Calculated properties

formula  space group  system  theory  result
Ru3IrO8  P2/m  +3% shear strain between [100] and [001]  PBE  mean distance to the nearest neighbour 1.957 Å; shortest distance from Ir to its first shell of neighbours 1.993 Å; longest distance from Ir to its first shell of neighbours 1.999 Å
GaHgSeTe  C2  lattice parameters set to InGaSeTe values  PBE  mean distance to the nearest neighbour 2.603 Å; mean distance from the Hg site to its first shell of neighbours 3.614 Å
CsHg4As3  P4/mmm  on the lattice of CsCd4As3  LDA  mean distance to the nearest neighbour 2.843 Å; mean distance from the Hg site to its 8 nearest neighbours 2.953 Å
CoO  R-3m  lattice parameters set to MnO values  PBE  mean distance to the nearest neighbour 2.218 Å; mean distance from the Co site to its 6 nearest neighbours 2.218 Å